Calculated properties

Calculations on the reaction Rh(MeCp)* + H* → Rh* + MeCpH* on Rh(211) (MeCpH: 1-methylcyclopentadiene) with rev-vdW-DF2 (remark: the saddle is only one stage's, and another may be higher; the barrier may be too low, as DFT didn't follow the whole path; DFT didn't follow the whole path) yield a length of the breaking Rh-C bond in the transition state of 3.25 Å, a C–H distance in the transition state, forming bond of 1.14 Å, a magnitude of the TS imaginary frequency with the slab atoms held fixed of 71 cm^-1, a q_Bader(ads) at the TS of -0.19 e and a ZPE difference between transition state and initial state of 0.06 eV.